Computed values

Compound, Space group, Case, Method, Remark, Result, measured
B19 VPt, "Pmma, no. 51", "ε_[010] = -1.6%, uniaxial", MEAM (force field), without LO-TO splitting, highest-frequency Γ mode without LO–TO splitting 292 cm-1, -
HfTi4S10, C2/m, +0.8% biaxial strain in the (001) plane, GW (G0W0 from r2SCAN), -, calculated minimum direct band gap 1.141 eV, -
In3AlSb4, "Amm2, no. 38", -, revPBE0, -, calculated minimum direct band gap 1.364 eV, -
wurtzite AlAs, -, -, evGW@r2SCAN, -, calculated bandgap 2.74 eV, AlAs (F-43m): band gap = 2.16 eV (approximate)